NH4VO3 (Pbcm): calculated and measured properties

Formation energy: calculated: r²SCAN+rVV10 -1.389 eV/atom | lab: -1053.1 kJ/mol, or -1.2127 eV/atom (formation enthalpy, 298 K); -1051 kJ/mol, or -1.21 eV/atom (formation enthalpy, rhombic, 298 K)
Density: calculated: r²SCAN+rVV10 2.41 g/cm³ | lab: 2.326 g/cm³ (orthorhombic); 2.33 g/cm³ (orthorhombic); 2.3 g/cm³ (298 K); 2304 kg/m³, or 2.304 g/cm³